According to PBEsol, Rb3LuF6 (C2/m, #12) has a Debye characteristic temperature from elastic data of 157.2 K.
At the SevenNet-0 (machine-learned potential) level, v(Rh)× in RhPt3Al4 (R3, #146) (32 atoms per supercell, pure elements as reference) shows an energy of formation of 1.62 eV.
At the SCAN level, Cl(i)× in NaMoCl6 (R-3, #148) (32 atoms/cell) shows a density of states within about 0.4 eV of the Fermi energy of 0.302 states/eV per atom, a spin polarisation in the vicinity of the Fermi level of 93.14 %, a total magnetic moment per cell of 3 μB and a maximum atom-resolved spin moment of 0.959 μB.
At the r2SCAN level, Sc6NiGa5 (010) (Cmmm, #65) (20.8 Å slab) (remark: doubtful: the result may have an error that comes from the set-up or the analysis) shows an electron work function of 3.86 eV.
At the r2SCAN level, VMnRuZn (F-43m) (remark: doubtful) shows a lattice parameter along the a axis of 5.978 angstrom, a mass density of 8.468 g/cm³, a mean nearest-neighbor separation of 2.588 angstrom and a closest atom–atom distance of 2.588 angstrom.
According to PBEsol, SrLa3Ag2Zn2 (Cm) has an atomic volume of 26.8 Å³/atom.
According to r2SCAN, FeRhAl2 (P4/mmm, #123) has a lattice parameter along the a axis of 2.905 angstrom, a lattice parameter c of 5.838 angstrom, a mass density of 7.167 g/cm³, a mean nearest-neighbor separation of 2.495 angstrom and a closest atom–atom distance of 2.468 angstrom.
At the LDA level, IrPTe (P21/c, #14) shows a calculated direct band gap of 0.984 eV.